Computed values

[HSE06 hybrid DFT] orthorhombic ZnSnN2 (Pna21, #33): theoretical Eg^dir = 1.36 eV, theoretical band gap with SOC = 1.36 eV